Calculated properties

rearranged form of amorphous HfO2 with F, then modified (O replaced by 2 F: 3.3 per nm²), recoil ejection of HfF5 from the surface, Hf at z_top − 2.21 Å (z_top = highest atom), HfF₅ kicked as one unit along the outward normal with its shared ligands, bonded to the surface via 1 Hf-O, 1 Hf-F and 4 F-Hf, A = 1.19 nm², T = 0 K, 15.99 eV recoil, single trajectory by r²SCAN molecular dynamics (remark: may be off, as the trajectory didn't conserve energy well; a learned potential made the glass) => change in HfF₅ height from 0 to 15.97 fs 0.52 Å, change in HfF₅ height from 0 to 32.35 fs 1.01 Å, change in HfF₅ height from 0 to 53.14 fs 1.56 Å, change in HfF₅ height from 0 to 72.81 fs 2.04 Å, change in HfF₅ height from 0 to 93.38 fs 2.51 Å, change in HfF₅ height from 0 to 117.95 fs 3.04 Å